First-principles data

gas-phase oxidative addition Mo(CH2CHCH2)Cp(CO) + SiH2Cl2 → Mo(CH2CHCH2)(SiH2Cl)CpCl(CO) by r2SCAN-D4//ωB97X-D3(BJ) (remark: the same calculation in ωB97M-V missed its lab check on activation energies; part of the path wasn't followed, so the barrier may be higher) -> activation enthalpy at 298 K (from separated reactants, singlet path) -23.9 kJ/mol
a-InGaZnO$_4$ at a low density of 4.75 g/cm³, O atom (bonded to 2 Ga and 1 Zn at 1.81 to 2.00 Å), defect-free, melt-quenched sample 8 by r2SCAN with semicore states (remark: such values missed their lab check; a learned potential made the glass) -> quadrupole coupling C_Q of ¹⁷O 4.95 MHz
gas-phase dissociative ionization e⁻ + GaMe2(PH3) → GaMe(PH3) + CH3⁺ + 2 e⁻ by r2SCAN-D4//ωB97X-D3(BJ) (remark: not checked against measurements) -> thermochemical threshold energy at 0 K 11.83 eV
hydroxylated monoclinic ZrO2(-111), with 4.5 bridging OH per nm², surface O atom (bonded to 3 Zr, and to Zr of the adsorbate; 1.0 Å below the adsorbate-free surface's top heavy atom) beside the adsorbed product of the step O-Zr(NMe2)3* + H2O → O-Zr(NMe2)2(OH)* + HNMe2 (earlier: Zr(NMe2)4 binds at O-H and loses NMe2 as HNMe2), coverage 0.75 per nm² by r2SCAN+rVV10 (remark: the product may have lower forms) -> shortest bond length O-Zr 2.20 Å, longest bond length O-Zr 2.32 Å, bond length O-Zr (to the adsorbate) 2.20 Å
gaseous Al(C2H5)2(CH3O) by PBE0-D3(BJ) -> Al-C distance (centre to ligand) 1.954 Å, Al-O distance (centre to ligand) 1.697 Å, intrinsic atomic orbital charge on the central Al 1.23 e, Bader charge on the central Al 2.34 e
Ti(OiPr)4 adsorbed on bare NiSi(010), in the setting Pnma, whose b is the shortest axis, coverage 0.44 per nm², intact by r2SCAN+rVV10 (remark: not checked against measurements; partly dissociated, with a bond stretched by over 18%; the thin slab distorts; the surface is metastable, as it has a lower form) -> adsorption energy (negative if bound) -3.59 eV
N dangling bond (backed by three Si) near the interface of Si3N4 on Si(111), distance from interface 1 into the amorphous Si$_3$N$_4$: 5.1 Å by TASK (remark: one site in one model; shallow levels aren't counted) -> stable charge across the gap of Si -1 e
α-quartz SiO$_2$ (#154), Vac$_\text{O}$–Zr$_\text{Si}$, charge +1, spin 1/2, about C1 symmetry, nucleus: O with 1 Si at 1.63 Å and 1 Zr at 1.89 Å, 4.57 Å from the atom with the most spin by hybrid DFT (HSE06) (remark: this charge is never the stable one) -> principal ¹⁷O hyperfine value (smallest in size) 0.85 MHz, principal ¹⁷O hyperfine value (middle in size) 1.50 MHz, principal ¹⁷O hyperfine value (largest in size) -5.30 MHz, core-polarization part of the isotropic ¹⁷O hyperfine coupling 1.52 MHz
Ir deposited on Ir(111) by thermal ALD with alternating Ir(MeCp)(CHD) and CH$_3$CH$_2$OH pulses, doses: 10 Pa for 2 s then 100 Pa for 10 s, with 5 s purges, chd: 1,3-cyclohexadiene by a mean-field microkinetic model on r2SCAN+rVV10//rev-vdW-DF2 (worse than guessing on published processes) (remark: this model missed its lab check; the model has no sink for the precursor's carbon, so any that stays limits growth; no growth of Ir, with solid C favoured; that may be false, as this functional puts deposition too far uphill) -> net Ir growth per cycle (100 °C) 0.00 atoms/nm², net Ir growth per cycle (200 °C) 0.00 atoms/nm², net Ir growth per cycle (300 °C) 0.00 atoms/nm², net Ir growth per cycle (400 °C) 0.00 atoms/nm²
amorphous indium gallium zinc oxide with an atomic ratio of In:Ga:Zn = 2:1:1, O atom (bonded to 2 In and 1 Ga; 3.94 Å from the defect) at interstitial H (charge +1; as a hydroxyl; nearest metals Zn at 2.5 Å, In at 2.6 Å, In at 2.7 Å, In at 2.9 Å and In at 3.2 Å) by HSE06 on r2SCAN geometries (remark: such values missed their lab check; a learned potential made the glass) -> quadrupole coupling C_Q of ¹⁷O 4.80 MHz
amorphous indium gallium zinc oxide with an atomic ratio of In:Ga:Zn = 2:1:2, Ga atom (bonded to 4 O; to 5 O without the defect; 3.30 Å from the defect) at an O vacancy holding one H (charge +1; as H on metal; the missing O was bonded to 1 In, 1 Ga and 2 Zn; nearest metals Zn at 2.0 Å, Zn at 2.0 Å, Ga at 2.2 Å, In at 2.9 Å and Zn at 3.1 Å) by DFT (r2SCAN) (remark: such values missed their lab check; a learned potential made the glass; includes a lasting rearrangement of the glass) -> quadrupole coupling C_Q of ⁷¹Ga 20.3 MHz, field-gradient asymmetry η 0.71
GaN (#186), Si solute atom at an Ga lattice site near the I1 SF on (0001), defect charge of +1 by DFT (r2SCAN) (remark: not checked against measurements) -> segregation energy (on the site nearest the fault plane, negative if bound, from the side of the polar fault on which the guest's energy is lower) 0.003 eV, segregation energy (on the lowest site near the fault, negative if bound, from the side of the polar fault on which the guest's energy is lower) -0.001 eV